{"compound": "interstitial O at the asymmetric 53° grain boundary (12 -10 -2 3)/(-4 -6 10 13) in hcp Ru", "system": "site ranked 12 of 161 by stability with a machine-learned interatomic potential (1 = most stable), 0.77 solute atoms/nm²", "method": "LAK + Landauer transport", "remark": "the same calculation in r2SCAN missed its lab check on pure metals' clean boundaries; it moved off that site as it relaxed", "specific resistance added to the clean boundary's [fΩ m²]": 0.017, "specific resistance [fΩ m²]": 0.812, "mean electron reflection probability (incident from the (12 -10 -2 3) grain) [%]": 52.8, "mean electron reflection probability (incident from the (-4 -6 10 13) grain) [%]": 59.9, "Landauer conductance per area [×10¹⁵ S/m²]": 0.6934}
{"compound": "interstitial oxygen in the Σ9 (221)[1-10] symmetrical tilt boundary of CsCl-structured RuAl", "system": "1.25 at/nm² of solute", "method": "PBEsol + Landauer transport", "remark": "the same calculation in r2SCAN missed its lab check on pure metals' clean boundaries; may not be converged", "specific resistance added to the clean boundary's [fΩ m²]": 0.135, "specific resistance [fΩ m²]": 0.954, "mean electron reflection probability [%]": 56.8, "Landauer conductance per area [×10¹⁵ S/m²]": 0.5951}
{"compound": "Co at the Σ5 (310)[001] symmetric tilt grain boundary in fcc Rh", "system": "substituting for Rh, 1.09 solute atoms per nm²", "method": "r2SCAN + Landauer transport", "remark": "this method missed its lab check on pure metals' clean boundaries; what a magnetic solute adds depends strongly on the functional; may not be converged", "specific resistance added to the clean boundary's [fΩ m²]": 0.009, "specific resistance [fΩ m²]": 0.534, "mean electron reflection probability [%]": 55.8, "Landauer conductance per area [×10¹⁵ S/m²]": 1.045}
{"compound": "fcc Ir Σ11 (113)[1-10] symmetric tilt GB with Ru at the boundary", "system": "solute in place of Ir, solute density per area 8.16 nm⁻²", "method": "r2SCAN + Landauer transport", "remark": "this method missed its lab check on pure metals' clean boundaries; the solute hardly binds there; the solute's site lies off the boundary plane; may not be converged", "specific resistance added to the clean boundary's [fΩ m²]": 0.048, "specific resistance [fΩ m²]": 0.332, "mean electron reflection probability [%]": 40.3, "Landauer conductance per area [×10¹⁵ S/m²]": 1.215}
{"compound": "bcc Mo Σ9 (114)[1-10] symmetrical tilt grain boundary containing B", "system": "interstitial, 4.75 solute atoms/nm²", "method": "PBEsol + Landauer transport", "remark": "the same calculation in r2SCAN missed its lab check on pure metals' clean boundaries", "specific resistance added to the clean boundary's [fΩ m²]": 0.17, "specific resistance [fΩ m²]": 1.01, "mean electron reflection probability [%]": 56.2, "Landauer conductance per area [×10¹⁵ S/m²]": 0.5555}
{"compound": "Cl at the Σ7 (111) twist grain boundary in fcc Cu", "system": "solute in place of Cu, solute density per area 2.58 nm⁻²", "method": "LAK + Landauer transport", "remark": "the same calculation in r2SCAN missed its lab check on pure metals' clean boundaries; the solute changed the boundary's structure; may not be converged", "specific resistance added to the clean boundary's [fΩ m²]": 0.346, "specific resistance [fΩ m²]": 0.450, "mean electron reflection probability [%]": 33.4, "Landauer conductance per area [×10¹⁵ S/m²]": 0.7419}
{"compound": "Al-site Si in the Σ5 (310)/[001] symmetric tilt GB of NiAl with the CsCl structure", "system": "1.29 at/nm² of solute", "method": "LAK + Landauer transport", "remark": "the same calculation in r2SCAN missed its lab check on pure metals' clean boundaries; may not be converged", "specific resistance added to the clean boundary's [fΩ m²]": 0.062, "specific resistance [fΩ m²]": 0.657, "mean electron reflection probability [%]": 39.6, "Landauer conductance per area [×10¹⁵ S/m²]": 0.6028}
{"compound": "N at the asymmetric 60° grain boundary (-9 3 4)/(-5 -1 20) in C11b MoSi2", "system": "lowest arrangement found, 3.32 solute atoms per nm²", "method": "LAK + Landauer transport", "remark": "the same calculation in r2SCAN missed its lab check on pure metals' clean boundaries; the solute changed the boundary's structure; sensitive to the cell, as the crystal has few channels; may not be converged", "specific resistance added to the clean boundary's [fΩ m²]": 11.1, "specific resistance [fΩ m²]": 37.3, "mean electron reflection probability (incident from the (-9 3 4) grain) [%]": 79.5, "mean electron reflection probability (incident from the (-5 -1 20) grain) [%]": 82.1, "Landauer conductance per area [×10¹⁵ S/m²]": 0.02165}
{"compound": "B substituting for Si at the (101) twin boundary in MnP-type NiSi", "system": "0.99 solute atoms per nm²", "method": "LAK + Landauer transport", "remark": "the same calculation in r2SCAN missed its lab check on pure metals' clean boundaries; a lower structure may exist; may not be converged", "specific resistance added to the clean boundary's [fΩ m²]": 0.17, "specific resistance [fΩ m²]": 1.92, "mean electron reflection probability [%]": 54.3, "Landauer conductance per area [×10¹⁵ S/m²]": 0.2825}
{"compound": "interstitial F at the Σ9 (221)[1-10] symmetric tilt grain boundary in fluorite CoSi2", "system": "2.36 solute atoms per nm²", "method": "LAK + Landauer transport", "remark": "the same calculation in r2SCAN missed its lab check on pure metals' clean boundaries; the solute changed the boundary's structure; may not be converged", "specific resistance added to the clean boundary's [fΩ m²]": 0.030, "specific resistance [fΩ m²]": 2.09, "mean electron reflection probability [%]": 62.8, "Landauer conductance per area [×10¹⁵ S/m²]": 0.3004}
{"compound": "S substituting for Sc at the Σ11 (113)[1-10] symmetric tilt grain boundary in L12 Al3Sc", "system": "1.81 at/nm² of solute", "method": "LAK + Landauer transport", "remark": "the same calculation in r2SCAN missed its lab check on pure metals' clean boundaries; may not be converged", "specific resistance added to the clean boundary's [fΩ m²]": 0.21, "specific resistance [fΩ m²]": 1.98, "mean electron reflection probability [%]": 53.1, "Landauer conductance per area [×10¹⁵ S/m²]": 0.2680}